First-principles data

A surface Hf atom (bonded to 4 F and 4 O; 2.3 Å below the adsorbate-free surface's top heavy atom) beside intact adsorbed H2O2 on fluorinated monoclinic HfO2(-111) surface (18.3 F/nm²) (coverage 0.76 × 10¹⁴ cm⁻²) was studied in PBEsol ΔSCF on r²SCAN+rVV10 geometries (remark: its lab check passed, but had no case like this; the surface is metastable, as it has a lower form; its calibration, in a metal, may not carry over; a bond of the surface opens; less sure for a transition metal in a compound), where its binding energy E_b of the hafnium 4f7/2 level with respect to the vacuum level of the surface without adsorbates (calibrated to one measured line) equals 24.35 eV.